Calculated properties

1. TiRhAu in C2/c: HISS volume 15.3 Å3/atom
2. Zr2AgAuZn2 in Amm2: SevenNet-0 (machine-learned potential) volume 18.4 Å3/atom